hybrid DFT (HSE06) run on Au3Pd in No. 194, using the Au3Cu cell parameters finished: DOS within ~0.2 eV of E_F = 0.251 states/eV per atom
DFT (PBEsol) run on Ca4SiGeO8 in No. 22 finished: E_form = -2.87 eV atom⁻¹
DFT (r2SCAN) run on Zn5S4Se in No. 160 finished: atomic volume = 20.2 A^3/atom
hybrid DFT (HSE06) run on CaMnF6 in No. 166 finished: mass density = 3.686 g/cm3, mean nearest-neighbour distance = 1.899 Å, lattice constant a = 7.024 Å, unit-cell parameter c = 6.612 Å, mean bond length between the Ca site and its 12 nearest neighbours = 2.631 Å [experiment: CaMnF6 (LiSbF6 type, R-3): density 3.07 g/cm³ (powder, X-ray density)]
DFT (r2SCAN) run on CaCoF6 in No. 166 finished: mass density = 3.784 g/cm3, mean nearest-neighbour distance = 1.928 Å, lattice constant a = 6.925 Å, unit-cell parameter c = 6.751 Å, mean bond length between the Ca site and its 12 nearest neighbours = 2.613 Å
r²SCAN+D3(BJ) run on AsSeCl in P63mc (remark: without LO-TO splitting) finished: ω_max(Γ) = 296 1/cm
DFT (PBEsol) run on Y4FeRuNi2 in I4/mmm, -2.25% biaxial strain in the (110) plane finished: atomic volume = 17.9 A^3/atom
DFT (PBEsol) run on MgZr2Al in P4/mmm finished: DOS within ~0.2 eV of E_F = 0.823 states/eV per atom, mean carrier speed at the Fermi energy = 3.259 10⁵ m/s, isotropic shear modulus μ (Hill approximation) = 44.91 GPa, E_Hill = 115.5 GPa, elastic modulus C11 = 140.3 GPa, elastic modulus C12 = 62.16 GPa
HISS+SOC run on Y2IrNi3 in R-3m finished: DOS within ~0.2 eV of E_F = 0.571 states/eV per atom
DFT-LDA run on AgGa3P2Se2 in No. 115 finished: atomic volume = 21.5 A^3/atom
DFT (r2SCAN) run on ZrSi2O6 in No. 12 (remark: without LO-TO splitting) finished: ω_max(Γ) = 943 1/cm
DFT (r2SCAN) run on Cu4SnPbTe6 in Cm finished: DOS within ~0.4 eV of E_F = 0.351 states/eV per atom, highest zone-center phonon frequency of the computed cell = 177.6 1/cm, mixing energy relative to Cu2SnTe3 and Cu2PbTe3 in the Imm2 structure = -1.321 meV per atom
MS0 run on ZrNbAl4 in F-43m, +1% biaxial strain in the (001) plane, other dimensions held finished: DOS within ~0.2 eV of E_F = 0.370 states/eV per atom, elastic strain energy = 3.172 meV per atom, direction-averaged in-plane stress σ_ip (positive for tension) = 3.108 GPa
PBEsol0 run on CdScAsSe in No. 160, using the CdYAsSe cell parameters finished: calculated smallest valence-to-conduction band gap at the same k-point = 3.039 eV
evGW0@PBEsol run on Sc2InN3 in I4/mmm, +1.5% biaxial strain in the (001) plane finished: calculated smallest valence-to-conduction band gap at the same k-point = 1.786 eV
GW (G₀W₀@HSE06) run on HgTl2PbCl4 in No. 12, under biaxial strain of -3% in the (100) plane finished: calculated E_gap = 3.18 eV
DFT (PBEsol) run on Si3Ge2Sn in No. 119 finished: incompressibility = 74 GPa
HSE06+D3 run on RhGaBr6 in C2 finished: frequency of the lowest Γ-point optical mode (negative values denote imaginary frequencies) = 70.76 1/cm
DFT (r2SCAN) run on GaAlB2P4 in No. 6 (remark: without LO-TO splitting) finished: ω_max(Γ) = 720 1/cm
PET-MAD-S 1.6 (machine-learned potential) run on TaHfW4Mo2 in No. 115 finished: atomic volume = 16.6 A^3/atom
DFT-LDA run on HfRh2Co in No. 123 (remark: doubtful: it relaxed to a cell whose proportions differ from the given one's by over 8%) finished: E_form = -0.60 eV atom⁻¹
DFT-LDA run on BaAs2Sb in C2/m finished: E_form = -0.57 eV atom⁻¹
DFT (r2SCAN) run on La2YTi in Pmmm, on the lattice of La2YSc finished: mean nearest-neighbour distance = 3.440 Å, mean bond length between the Ti site and its 12 nearest neighbours = 3.535 Å
DFT (r2SCAN) run on Rh3Zn2Sb in No. 164, +3% strain along the [11-20] axis, no transverse cell relaxation (remark: without LO-TO splitting) finished: ω_max(Γ) = 196 1/cm